DFT results

1. 3C-SiC (space group F-43m), H_i center, 3C polytype, charge -1, Td symmetry, atom: the defect's H, with 4 Si and 6 C as neighbours: r2SCAN meta-GGA single-atom (Einstein) wavenumber (stiffest axis, with all other atoms held) 1414 cm-1, single-atom (Einstein) wavenumber (middle axis, with all other atoms held) 1411 cm-1, single-atom (Einstein) wavenumber (softest axis, with all other atoms held) 1407 cm-1
2. beta-Si3N4, nearest-neighbor H_i–C_Si pair, charge -3, C1 symmetry, atom: the defect's C, with 1 H, 2 N and 1 Si as neighbours: r2SCAN meta-GGA (remark: further local modes may be missing) single-atom (Einstein) wavenumber (stiffest axis, with all other atoms held) 1115 cm-1, single-atom (Einstein) wavenumber (middle axis, with all other atoms held) 828 cm-1, single-atom (Einstein) wavenumber (softest axis, with all other atoms held) 705 cm-1
3. corundum (Al2O3), nearest-neighbor Si_Al–C_Al pair, charge 0, C3 symmetry, atom: the defect's C, with 3 O and 1 Al as neighbours: r2SCAN meta-GGA single-atom (Einstein) wavenumber (stiffest axis, with all other atoms held) 878 cm-1, single-atom (Einstein) wavenumber (middle axis, with all other atoms held) 717 cm-1, single-atom (Einstein) wavenumber (softest axis, with all other atoms held) 714 cm-1
4. alpha-quartz SiO2 (space group P3221), P on Si's site, charge +1, C2 symmetry, atom: the defect's P, with 4 O as neighbours: PBEsol at r²SCAN's lattice single-atom (Einstein) wavenumber (stiffest axis, with all other atoms held) 760 cm-1
5. Si, nearest-neighbor H_i–Pd_Si pair, charge +1, Cs symmetry, atom: the defect's H, with 1 Si and 1 Pd as neighbours: r2SCAN meta-GGA single-atom (Einstein) wavenumber (stiffest axis, with all other atoms held) 1544 cm-1, single-atom (Einstein) wavenumber (middle axis, with all other atoms held) 1324 cm-1, single-atom (Einstein) wavenumber (softest axis, with all other atoms held) 369 cm-1
6. monoclinic ZrO2 (space group P2_1/c), nearest-neighbor H_i–N_O pair, charge +2, at a 3-fold site of O, C1 symmetry, atom: the defect's N, with 1 H, 1 O and 2 Zr as neighbours: r2SCAN meta-GGA single-atom (Einstein) wavenumber (stiffest axis, with all other atoms held) 987 cm-1, single-atom (Einstein) wavenumber (middle axis, with all other atoms held) 703 cm-1, single-atom (Einstein) wavenumber (softest axis, with all other atoms held) 526 cm-1
7. monoclinic HfO2 (space group P2_1/c), nearest-neighbor Lu_Hf–C_O pair, charge +3, at a 3-fold site of O, C1 symmetry, atom: the defect's C, with 2 O and 2 Hf as neighbours: r2SCAN meta-GGA (remark: the structure may be metastable in r2SCAN) single-atom (Einstein) wavenumber (stiffest axis, with all other atoms held) 1071 cm-1, single-atom (Einstein) wavenumber (middle axis, with all other atoms held) 972 cm-1, single-atom (Einstein) wavenumber (softest axis, with all other atoms held) 517 cm-1
8. GaN, Cl_N center, charge +2, C3v symmetry, atom: the defect's Cl, with 4 Ga as neighbours: RPBE at r²SCAN's lattice single-atom (Einstein) wavenumber (stiffest axis, with all other atoms held, 72-site cell, one k-point) 278 cm-1
9. zircon-type HfSiO4, H_i center, charge -1, C2h symmetry, atom: the defect's H, with 2 Si as neighbours: r2SCAN meta-GGA single-atom (Einstein) wavenumber (stiffest axis, with all other atoms held) 2175 cm-1, single-atom (Einstein) wavenumber (middle axis, with all other atoms held) 1429 cm-1, single-atom (Einstein) wavenumber (softest axis, with all other atoms held) 967 cm-1